Simulation summary

crystal  space group  system  method  remark  result  measured
YScCSe  R3m  (11-20) surface, 3.6 Å film  r²SCAN  -  E_vac − E_VBM 3.8 eV  -
strontium peroxide  Immm, #71  -  mBEEF  -  calculated band gap Eg 3.1 eV  -
PdNb2S6  C2/m, #12  -  LDA  -  density of states within about 0.4 eV of the Fermi energy 0.182 states/eV per atom  -
La2Fe2SiGe3  Pm, #6  -  PBEsol  -  volume 18 A^3/atom  -
RbCu2I3  Pnma, #62  (100) slab, 13.9-Å-thick slab  PBEsol  -  E_vac − E_VBM 4.5 eV  -
CaPdNiP2  I-4m2, #119  -  HSE06  -  density of states within about 0.2 eV of the Fermi energy 0.316 states/eV per atom  -
TaWMo2  Immm  (010) surface, 4.5 Å film  rMS-RPBEl  -  density of states within about 0.2 eV of the Fermi energy 1.322 states/eV per atom  -
lead chloride  Fm-3m, #225  neutral lead interstitial (Pb_i), Pb-rich case, periodic cell with 24 atoms  HSE06  doubtful: it includes the strain energy of another functional's geometry  ΔEf 2.8 eV  -
YRh2Ga2  Cmme  In substituting for Ga (4-fold site), 1 in 12  r2SCAN+SOC  -  density of states within about 0.4 eV of the Fermi energy 0.470 states/eV per atom  -
Ag7Al  I4/mmm  (100) surface, 4.0 Å film  r²SCAN  -  calculated band gap Eg 0.0 eV  -
C54 titanium disilicide  -  (110) slab, 8.2-Å-thick slab  rMS-RPBEl  -  electron work function 3.8 eV  TiSi2 (Fddd): work function 4 eV
Cd2Zn4S2TeSe3  C2, #5  -  optPBE-vdW  doubtful: it includes the strain energy of another functional's geometry  ΔH_mix relative to CdZn2STe2 (C222) and CdZn2SSe2 (C222) 7.867 meV/atom  -
Ca2Ru4B2Sn3Si  I4mm, #107  -  BEEF-vdW  doubtful: it includes the strain energy of another functional's geometry  ΔH_mix relative to CaRu2BSi2 (P4/mmm) and CaRu2BSn2 (P4/mmm) 7.643 meV/atom  -
Pd2PtSn2  Cmc21  (100) surface, 8.6 Å film  HISS  -  calculated band gap Eg 0.0 eV  -
PbS  P21/m  (010) surface, 4.0 Å film  WC  doubtful: it includes the strain energy of another functional's geometry  γ_surf 0.2 J m⁻²  -
Fe5Al2  R-3m  -  PBEsol  -  heat of formation -0.2 eV/atom  -
Co2Pd2Ni5  C2/m, #12  -  HSE06  doubtful: it relaxed to a cell whose proportions differ from the given one's by over 8%  heat of formation -0.2 eV/atom  -
K2BaMnV2O8  P-3m1, #164  -  vdW-DF  -  largest on-site spin moment 4.436 Bohr magnetons  -
In4NAs3  Amm2  neutral In vacancy (next to 2 N), 32-atom cell  LDA  -  density of states within about 0.4 eV of the Fermi energy 0.358 states/eV per atom  -
Ca4AuAg2  R-3m, #166  silver-site cadmium (Cd_Ag), substituted fraction x = 1/8  PBEsol  -  density of states within about 0.4 eV of the Fermi energy 0.689 states/eV per atom  -
SrPb3Te4  Cmmm  -  r2SCANh  -  calculated largest spacing between adjacent energy levels near the Fermi level 1.666 eV; calculated highest occupied to lowest unoccupied eigenvalue gap 1.666 eV  -
tellurium  P2_12_12_1, #19  (010) slab, 8.5-Å-thick slab  PET-OMAD-S (machine-learned potential)  -  γ_surf 0.1 J m⁻²  -
Mg3Cd3Se4Te2  P1, #1  neutral magnesium vacancy (V_Mg) (site 1 of 3), 24-atom simulation cell  HSE12s  -  calculated largest spacing between adjacent energy levels near the Fermi level 1.817 eV; calculated highest occupied to lowest unoccupied eigenvalue gap 0.000 eV; largest on-site spin moment 0.532 Bohr magnetons  -
Mg2AgGaSeS3  Cm  -  r²SCAN  -  calculated band gap Eg 2.4 eV  -
Ru4NiSi5  C2/m, #12  (100) slab, 11.7-Å-thick slab  HISS  -  electron work function 5.0 eV  -
TaNb2Ru5  Pbam  (100) surface, 8.1 Å film  r2SCAN+SOC  -  density of states within about 0.2 eV of the Fermi energy 0.756 states/eV per atom  -
MgPt7Sb2P2  C2/m, #12  antimony-site bismuth (Bi_Sb), substituted fraction x = 1/8  MS-PBEl  doubtful: it includes the strain energy of another functional's geometry  substitution energy 0.4 eV  -
Hf6RuIn2  P-62m, #189  neutral ruthenium on the hafnium site (Ru_Hf) (14-fold site), 27-atom supercell, referenced to the pure elements  PET-MAD-S 1.6 (machine-learned potential)  -  ΔEf 0.9 eV  -
orthorhombic platinum silicide  Pnma, #62  platinum-site lithium (Li_Pt), substituted fraction x = 1/16  r²SCAN  -  density of states within about 0.4 eV of the Fermi energy 0.236 states/eV per atom  -
silicon carbide  P4_2/mnm, #136  -  RPA@r2SCAN  -  heat of formation -0.2 eV/atom  SiC (phase not stated): formation enthalpy -0.338 eV/atom (298 K)
Ta2MoGe2Si4  C2, #5  (001) slab, 19.8-Å-thick slab  HISS+SOC  -  calculated band gap Eg 0.0 eV  -
Ca5Mg4Y  P4/mmm, #123  -  vdW-DF3-opt1  -  calculated band gap Eg 0.0 eV  -